hexagonal CoCu (P-6m2)
functional: PET-OMat-S (machine-learned potential)
arithmetic mean of the Voigt and Reuss shear moduli: 65.24 GPa
Young's modulus E in the Hill approximation: 173.7 GPa
elastic stiffness coefficient c11: 289.8 GPa
elastic stiffness coefficient c12: 159.3 GPa
elastic stiffness coefficient c13: 88.38 GPa
elastic stiffness coefficient c33: 294.8 GPa

wurtzite GaAs (P63mc)
functional: DFT-PBE
arithmetic mean of the Voigt and Reuss shear moduli: 39.93 GPa
Young's modulus E in the Hill approximation: 98.17 GPa
elastic stiffness coefficient c11: 119.6 GPa
elastic stiffness coefficient c12: 37.56 GPa
elastic stiffness coefficient c13: 22.88 GPa
lab value: GaAs (F-43m): shear modulus = 48.7 GPa, Young's modulus = 119 GPa (single crystal)

trigonal Hg2SeTe (P3m1)
functional: DFT (LDA)
remark: doubtful
arithmetic mean of the Voigt and Reuss shear moduli: 13.21 GPa
Young's modulus E in the Hill approximation: 36.48 GPa
elastic stiffness coefficient c11: 68.71 GPa
elastic stiffness coefficient c12: 46.75 GPa
elastic stiffness coefficient c13: 36.16 GPa
elastic stiffness coefficient c33: 84.65 GPa

trigonal Y2InN3 (P-3m1)
functional: DFT-PBE
arithmetic mean of the Voigt and Reuss shear moduli: 86.53 GPa
Young's modulus E in the Hill approximation: 219.4 GPa
elastic stiffness coefficient c11: 304.5 GPa
elastic stiffness coefficient c12: 96.12 GPa
elastic stiffness coefficient c13: 80.17 GPa